Computed values

## (0001) face of wurtzite-structure ZnO after hydroxylation, carrying 5.6 OH bridges per nm², surface Zn atom (bonded to 4 O; 1.2 Å below the adsorbate-free surface's top heavy atom; one of 2 alike) beside intact adsorbed ClF3, θ = 0.92 nm⁻²
r2SCAN ΔSCF on r2SCAN+rVV10 geometries results
remark: its lab check passed, but had no case like this; the slab has an unscreened polarization field; partly dissociated, with a bond stretched by over 18%; the slab's own field lowers the top's lines by roughly 0.2 eV against the substrate's; at best metastable, as a reacted form is lower; a bond of the surface opens
core-level Zn 2p3/2 binding-energy shift (relative to the substrate's own line): 0.63 eV
initial-state part of the Zn 2p3/2 shift (relative to the substrate's own line): 0.34 eV